Computed values

PBEsol run on La4CuNiO8 in Cmmm, No. 65 (remark: doubtful) finished: density of states within about 0.4 eV of the Fermi energy = 0.367 states/eV per atom, spin polarisation near the Fermi level = -46.10 %
PBEsol run on HfTaN2 in P-6m2, No. 187 finished: average volume per atom = 10.9 Å3/atom
LDA run on Ta3MoS8, ultrathin sheet finished: density of states within about 0.4 eV of the Fermi energy = 0.496 states/eV per atom
r2SCAN+D3(BJ) run on Zr2SnPtS8 in C2/m, No. 12, ultrathin sheet, 2-layer stack finished: E_vac − E_VBM = 6.77 eV